At the r2SCAN+rVV10 level, KHgSbTe₃ (space group Cmc2₁) shows a calculated energy band gap of 0.31 eV.
At the r²SCAN level, Ti₂Pt₂Zn (space group P4/mbm) shows an electronic density of states at the Fermi level N(E_F) of 0.41 per eV per atom.
According to r²SCAN, SrPd₄F₁₂ (space group Im3̄) has a logarithmic volume derivative of the magnetic moment of -0.35 and an incompressibility K of 36.9 GPa.
At the r²SCAN level, Np2O4F (space group R-3m) shows a D(E_F) with spin-orbit interaction of 0.84 per eV per atom.
At the r²SCAN level, CaSnGe (space group P3m1) shows a V_zz(Ca) of 1.14 ×10²¹ V/m², a (V_xx − V_yy)/V_zz at the Ca site of 0.00, an absolute value of eQV_zz/h at the calcium nucleus of 1.12 MHz, a highest pure quadrupole resonance frequency of calcium of 0.240 MHz, a V_zz(Sn) of -9.69 ×10²¹ V/m² and a (V_xx − V_yy)/V_zz at the Sn site of 0.00.
At the r²SCAN level, LaMnIrGe₂ (space group I4̄m2) shows a D(E_F) with spin-orbit interaction of 0.42 per eV per atom.
According to r²SCAN, La₂Fe₃Co (space group R3̄m) has a distance between nearest iron atoms of 2.65 Å, a d_NN(Fe–Co) of 2.67 Å and a d_NN(La–Co) of 3.11 Å.
At the r2SCAN+rVV10 level, BiAsSe (space group Pnma) shows a shear modulus of 25.2 GPa, a tensile modulus of 61.0 GPa, a Poisson's ratio of 0.21, a density ρ of 7.60 g/cm^3, an incompressibility K of 32.4 GPa and an A^U of 0.83.
According to r2SCAN+rVV10, KHgIBr₂ (space group P2₁/m) has a V_zz(K) of 0.45 ×10²¹ V/m², a (V_xx − V_yy)/V_zz at the K site of 0.85, an absolute value of eQV_zz/h at the potassium nucleus of 0.662 MHz, a highest pure quadrupole resonance frequency of potassium of 0.369 MHz, a V_zz(I) of 61.4 ×10²¹ V/m² and a (V_xx − V_yy)/V_zz at the I site of 0.11.
At the r2SCAN+U+rVV10 shifted to the HSE06 gap level, molybdenum tribromide (MoBr₃) (space group P6₃/mcm) shows a photon energy hν at the 1 per micron onset of direct absorption of 3.22 eV, a calculated offset of the absorption onset above the band gap of 0.10 eV, a photon energy hν at the 10 per micron onset of direct absorption of 3.41 eV, an absorption coefficient at 589 nm from direct transitions of 0.00 per μm and a η_max of an ideal 0.5 μm thick solar cell (direct transitions only) of 2.6 %.
According to r²SCAN, Li₄RhF₇ (space group F4̄3m) has a V_zz(Li) of 0.046 ×10²¹ V/m², a (V_xx − V_yy)/V_zz at the Li site of 0.00, an absolute value of eQV_zz/h at the lithium nucleus of 0.045 MHz, a highest pure quadrupole resonance frequency of lithium of 0.022 MHz and a V_zz(Rh) of 0.00 ×10²¹ V/m².
According to r²SCAN, Ca₂Ag₂Sn (space group C2/c) has a real part of the dielectric function at 633 nm of -7.1 and an ε_2 at 633 nm of 19.
At the r²SCAN level, PuB₂C (space group R3̄m) shows a L* (CIELAB colour) of 72, a CIELAB a* of -1, a color parameter b* of 3 and a CIELAB chroma C* of 3.
According to r²SCAN, ErTmO₂Se (space group P2₁/m) has an average QTAIM atomic volume of Er of 13.9 Å³, an average QTAIM atomic volume of Tm of 13.6 Å³, an average QTAIM atomic volume of O of 12.9 Å³ and an average QTAIM atomic volume of Se of 35.3 Å³.
At the r²SCAN level, Ce(BH₄)₃ (space group Fm3̄c) shows a volume per atom of 12.0 Å3/atom.
According to r²SCAN, Nb3C2S (space group P63/mmc) has an average interband ε₂ between 800 and 2500 nm of 58.